First-principles data

When H2O adsorbed on a full inhibitor layer of butyltrihydroxysilane (bound by Si(nBu)(OH)3 + OH* → SiC4H11O3* + H2O; 4.2 per nm²) on amorphous HfO$_2$ with 6.7×10¹⁴ OH/cm² (supercell area of 1.19 nm²) is calculated with transition-state theory on rev-vdW-DF2//r2SCAN+rVV10 (remark: r2SCAN+rVV10 missed its lab check on layers' densities and losses; one patch of a glass that a learned potential made; the reference surface relaxed to a lower form), the Arrhenius parameter E$_a$ of molecular desorption at 250 °C is 0.69 eV, the log10 of the molecular desorption rate constant in s⁻¹ at 150 °C is 8.1, the log10 of the molecular desorption rate constant in s⁻¹ at 250 °C is 9.7, the log10 of the molecular desorption rate constant in s⁻¹ at 350 °C is 10.8 and the log10 of the molecular desorption rate constant in s⁻¹ at 450 °C is 11.5.

When hydridodimethylaluminium adsorbed on amorphous SiO$_2$ with 4.1×10¹⁴ OH/cm² (supercell area of 1.45 nm²) is calculated with rev-vdW-DF2//r2SCAN+rVV10 (remark: not checked against measurements; one patch of a glass that a learned potential made; the slab has a lower form), the energy of molecular adsorption, with negative values meaning bound is -1.20 eV.

We ran r2SCAN+rVV10 on the reaction [C4H9S]* + Y(MeCp)3 → MeCp* + [C4H9S]Y(MeCp)2 (Y(MeCp)3 = tris(methylcyclopentadienyl)yttrium) at a full inhibitor layer of butanethiol (bound by BuSH → C4H9S* + ½ H2; 5.6 per nm²) on bare TiN(100) (1.78 nm² cell) (remark: not checked against measurements; an inhibitor lifts off the surface, over an unknown barrier; from a constrained structure, not a true saddle; its electronic state is in doubt; the reference layer relaxed to a lower form) and found that its activation barrier relative to the adsorbed state is 5.00 eV.

When the reaction Ru(tmm)(CO)3 → Ru(tmm)(CO)2* + CO* (Ru(tmm)(CO)3 = tricarbonyl(trimethylenemethane)ruthenium) at a full inhibitor layer of butanethiol (bound by BuSH → C4H9S* + ½ H2; 5.9 per nm²), less one molecule per cell, on clean Cu(100) surface (10 Pa gas pressure, 1.01 nm² cell) is calculated with transition-state theory on optB88-vdW//r2SCAN+rVV10 (remark: not checked against measurements; a product has no bond to the surface, and might desorb; the reference layer relaxed to a lower form; with estimated vibrations), the log10 of the reverse rate constant in s⁻¹ at 250 °C is 11.9.

We ran optB88-vdW//r2SCAN+rVV10 on bis(ethylcyclopentadienyl)ruthenium adsorbed on a full inhibitor layer of octylphosphonic acid (bound by OctPO3H2 → PC8H18O3* + ½ H2; 5.7 per nm²), less one molecule per cell, on bare Ru(0001) (1.57 nm² cell) (remark: not checked against measurements; the reference layer relaxed to a lower form) and found that its energy of molecular adsorption, with negative values meaning bound is -0.94 eV.